Simulation summary

DyFeO3 (Pnma), (100) surface, ending in 2 O over Dy
functional: r2SCAN+U
surface energy: 1.41 J/m2

Ba(SCN)2 (C2/c), (11-1) surface, ending in S over C
functional: r²SCAN
surface energy: 0.19 J/m2

(112) LaRhIn₂ surface (#63), terminated by In over Rh
functional: r²SCAN
surface energy: 0.87 J/m2

(100) orthorhombic Ta₃N₅ surface, terminated by Ta₃N₅ over Ta₃N₅
functional: r²SCAN
surface energy: 1.47 J/m2

BiCrO4F (C2/m), (20-1) surface, ending in O over Bi
functional: r²SCAN
surface energy: 0.23 J/m2

(110) Mn₂FeSi surface (#216), terminated by Mn₂FeSi over Mn₂FeSi
functional: r²SCAN
surface energy: 2.07 J/m2

(210) HfCuGe surface (#62), terminated by Ge over Hf
functional: r²SCAN
surface energy: 1.56 J/m2

Ag2SnTe2S (Cmc21), (100) surface, ending in Te over Ag
functional: r2SCAN+rVV10
surface energy: 0.23 J/m2